{"formula": "CoCl2* + SiI3* -> CoCl* + SiClI3* on Co/Si-terminated CoSi (100)", "xc": "harmonic transition-state theory on optB88-vdW//rev-vdW-DF2", "remark": "the same calculation in rev-vdW-DF2 missed its lab check on barriers; an adsorbate has partly split; only an estimate, as no saddle converged; further bonds break past the saddle", "log10 of the backward rate constant in s⁻¹ (300 °C, per site at unit coverages)": 12.6}
{"formula": "[Te(C3H2O4)(OH)5]⁻ in aqueous solution", "case": "octahedral, singlet, ligand bound by 1 carboxyl O; ligand, in any protonation state: malonate", "xc": "B3LYP-D4/C-PCM with 12 explicit outer waters", "mean bond length from Te to the ligand's carboxyl O [Å]": 2.074, "mean bond length from Te to hydroxide [Å]": 1.953, "number of hydrogen bonds donated to the outer waters": 3, "number of hydrogen bonds accepted from the outer waters": 7}
{"formula": "gaseous tetramethylethylenediamine (tmeda)", "case": "N atom (bonded to 3 C; one of 2 alike), single molecule in vacuum", "xc": "PBEsol ΔSCF on r2SCAN+rVV10 geometries", "core-level N 1s binding energy (from the vacuum level, calibrated to one measured line) [eV]": 404.72, "core-level N 1s binding-energy shift (relative to N bonded to 3 H in gaseous NH3) [eV]": -0.80}
{"formula": "amorphous HfO2 with 6.7 OH per nm²", "case": "reaction O-H* + HfCl4 → O-HfCl3* + HCl (first ligand exchange), 1.19 nm² cell", "xc": "r2SCAN+rVV10", "remark": "not checked against measurements; one patch of a glass that a learned potential made", "adsorption energy before reaction (negative if bound) [eV]": -2.85, "reaction energy (from the separated reactants to the separated products) [eV]": -1.53, "reaction energy (from the separated reactants to the adsorbed products, before desorption) [eV]": -1.87, "desorption energy of the gaseous product [eV]": 0.34}